Computed values

When Ta substituting for Hf in Hf3Ti3GeSi2 [P31m] (1 in 9) is calculated with DFT (r2SCAN), the density of states N(E) averaged over approximately E_F ± 0.4 eV is 0.514 states/eV per atom. We ran r²SCAN+SOC on a neutral vacant zinc site in IrRh₆Zn [#123] (supercell of 32 atoms) and found that its density of states N(E) averaged over approximately E_F ± 0.4 eV is 1.086 states/eV per atom. When Y₆ZnTe₂ [#189] is calculated with BEEF-vdW, the density of states N(E) averaged over approximately E_F ± 0.4 eV is 1.268 states/eV per atom. When a neutral copper antisite on the platinum site in PtPd₄Cu₃ [#51] (supercell of 32 atoms) is calculated with HSEsol, the density of states N(E) averaged over approximately E_F ± 0.4 eV is 0.426 states/eV per atom. When a neutral vacant copper site (4-fold site) in La₂AgCu₃As₄ [#115] (supercell of 30 atoms) is calculated with DFT (r2SCAN), the density of states N(E) averaged over approximately E_F ± 0.4 eV is 0.186 states/eV per atom. When Ti₂IrRhNi₂Al₂ [#115] is calculated with BEEF-vdW, the density of states N(E) averaged over approximately E_F ± 0.4 eV is 0.837 states/eV per atom. We ran SCAN+rVV10 on a neutral Nb-on-Ru antisite in NbRu2Fe [Fm-3m] (32-atom cell) and found that its density of states N(E) averaged over approximately E_F ± 0.4 eV is 0.520 states/eV per atom, its spin polarization near E_F is -23.63 %, its net spin magnetization integrated over the cell is 35.01 μB and its highest spin magnetic moment among all atomic sites is 3.431 μB. We ran hybrid DFT (HSE06) on PtNi₆Ge [#187] and found that its density of states N(E) averaged over approximately E_F ± 0.4 eV is 0.417 states/eV per atom, its spin polarization near E_F is -38.24 % and its highest spin magnetic moment among all atomic sites is 0.792 μB. We ran r²SCAN+rVV10 on Mn₄CrO₈ [#12] (remark: not the ground state) and found that its density of states N(E) averaged over approximately E_F ± 0.4 eV is 0.207 states/eV per atom, its spin polarization near E_F is 6.55 % and its highest spin magnetic moment among all atomic sites is 4.191 μB. We ran MS0 on a silicon substitutional on carbon in MgHf₂C [#160] (1 in every 7 substituted) and found that its density of states N(E) averaged over approximately E_F ± 0.4 eV is 0.589 states/eV per atom. We ran hybrid DFT (HSE06) on a neutral vacant silicon site (site 2 of 2) in V₁₂NiSi₃ [#47] (supercell of 32 atoms) and found that its density of states N(E) averaged over approximately E_F ± 0.4 eV is 0.760 states/eV per atom. When La₄NP₂Sb [#63] is calculated with SG4, the density of states N(E) averaged over approximately E_F ± 0.4 eV is 0.203 states/eV per atom. We ran r²SCAN+D3(BJ) on an arsenic substitutional on tellurium (site 2 of 3) in HfPt₃Se₅Te₃ [#156] (1 in every 9 substituted) and found that its density of states N(E) averaged over approximately E_F ± 0.4 eV is 0.229 states/eV per atom. We ran DFT (r2SCAN) on a neutral vacant strontium site in Sr₃RuO₆ [#148] (supercell of 40 atoms) and found that its density of states N(E) averaged over approximately E_F ± 0.4 eV is 0.331 states/eV per atom, its spin polarization near E_F is 94.35 %, its net spin magnetization integrated over the cell is 6 μB and its highest spin magnetic moment among all atomic sites is 1.000 μB. We ran rMS-RPBEl on a neutral vacant indium site (next to 1 Ga, 4 In and 7 Mg) in ordered Mg₂In₂.₅Ga₀.₅ [#2] (supercell of 30 atoms) and found that its density of states N(E) averaged over approximately E_F ± 0.4 eV is 0.388 states/eV per atom. We ran r²SCAN+SOC on a neutral vacant bismuth site in Zr₆RuBi₂ [#157] (supercell of 27 atoms) and found that its density of states N(E) averaged over approximately E_F ± 0.4 eV is 0.950 states/eV per atom.